[r2SCAN+D3(BJ)-ATM] monoclinic MgB₂Se₃S (Cm) (remark: doubtful: it includes the strain energy of another functional's geometry): formation energy referenced to the I4/m phases of MgB₂S₄ and MgB₂Se₄ = 3.360 meV atom⁻¹